Crystal, Case, Theory, Nearest-neighbor O-Ru distance (shortest) [Å], Bader charge of the O solute [e], Extra boundary-normal displacement of the grains compared with the clean boundary (positive = expansion) [Å]
O at the Σ7 (21-30)[0001] symmetric tilt grain boundary in hcp Ru, "interstitial, 1.64 solute atoms per nm²", DFT-r2SCAN, 1.98, -1.00, 0.07